First-principles data

r2SCAN+rVV10 predicts that the neutral Vac_Y defect in FeYGe2 (space group R-3m, rhombohedral) (32-atom simulation cell) (remark: not the ground state; doubtful) has a net spin magnetic moment per cell of 17.88 μ_B.
HISS gives the (10-10) surface of ZnRh4Sc3 (space group R-3m, rhombohedral) (t_film = 5.1 Å) (remark: doubtful: it includes the strain energy of another functional's geometry) an E_surf of 2.08 J m-2.
r2SCAN+D3(BJ) gives the (001) surface of Zr2YN3 (space group I4/mmm, tetragonal) (t_film = 13.9 Å) (remark: doubtful) a work function Φ of 2.16 eV.
DFT-r2SCAN predicts that the (100) surface of CdHg4Te5 (space group Imm2) (6.9 Å film) (remark: doubtful: the cells may differ in a second way, such as a distortion that only some of them made, so their differences needn't come from the stated change) has a calculated E_gap of 1.15 eV. In the lab, bulk Hg0.8Cd0.2Te (alloy, F-43m) shows a band gap of 0.16 eV (298 K, optical absorption).